DFT results

* Br3Cu2Rb (Cmcm): HSE theoretical lowest direct bandgap 3.40 eV, theoretical band gap including spin-orbit coupling 3.38 eV
* AlPd8Sb2 (Immm): r²SCAN nearest-neighbour Pd–Al distance 2.58 Å, nearest-neighbour Pd–Sb distance 2.64 Å
* C5H4CuO4 (P41212): r²SCAN+rVV10 electron eff. mass (ab plane) 15 m_0
* KLaO4Si (Pnma): r²SCAN mean atomic volume 13.9 Å^3/atom
* HLaPb (Cmcm): r²SCAN formation energy -0.73 eV per atom
* yttrium(III) sulfate (C2/c): r²SCAN elastic tensor component C44 23.8 GPa, elastic tensor component C55 35.1 GPa, elastic tensor component C66 32.3 GPa, elastic tensor component C15 17.4 GPa, elastic tensor component C25 10.6 GPa, elastic tensor component C35 8.1 GPa
* Co2FeO6Sn (R3): r²SCAN+U zz component of the Fe electric-field-gradient tensor in its principal axis system 2.63 ×10²¹ V/m², electric field gradient asymmetry η at the iron nucleus 0.00, zz component of the Sn electric-field-gradient tensor in its principal axis system 4.23 ×10²¹ V/m², electric field gradient asymmetry η at the tin nucleus 0.00
* CuMnZn2 (P4/mmm): r²SCAN formation energy -0.10 eV per atom